HSE06 hybrid DFT run on Si5O25P6 (space group R-3), F_O center, site 18f at 0.06 0.21 0.96 finished: transition level above valence band (+1/-1) = 4.83 eV, transition level below conduction band (+1/-1) = 3.01 eV